First-principles data

Formula; Space group; Method; V/N [Å³/atom]
Bi2O2S; #62; r2SCAN+rVV10; 17.6